At the DD-PBE0 on HSE06 geometries level, the Ta interstitial in 4H-carborundum (4H polytype, charge 0, spin 1/2, about C3v symmetry, nucleus: C with 4 Si at 1.79 to 2.00 Å and 1 Ta at 2.20 Å, 2.2 Å from the atom with the most spin, mean of 3 alike) shows an isotropic ¹³C hyperfine coupling a of 4.00 MHz, an axial ¹³C hyperfine coupling b (A∥ = a + 2b) of 4.37 MHz and a net spin on the atom (in its Voronoi cell) of 0.063 electrons.